DFT results

crystal  case  method  remark  result
a-SiO2 with OH coverage of 4.1 nm⁻²  Si atom (in C2H6ClSi; bonded to 2 C and Cl, and to O of the surface) of the adsorbed product of the step O-H* + SiMe3Cl → O-SiMe2Cl* + CH4, θ = 0.69 nm⁻²  r2SCAN on r2SCAN+rVV10 geometries  one small patch, and a learned potential made the glass; the surface is metastable, as it has a lower form; the product may have lower forms  Bader charge of Si (ground state) 2.92 e; Bader charge of Si (with the core hole, counting its charge) 2.32 e; adsorbate's gain of Bader electrons with the core hole (which overstates the charge transfer) 0.21
gas-phase reaction InMe2(dmp) + H2O → InMe2(OH) + NMe2Pr  dmp: 3-dimethylaminopropyl  PBE0-D3(BJ)  not checked against measurements; the barrier from the reactants' complex may be much higher  activation enthalpy at 298 K (one step, from separated reactants) 66.6 kJ/mol; activation entropy at 298 K and 1 bar (one step, from separated reactants) -155 J/(mol K)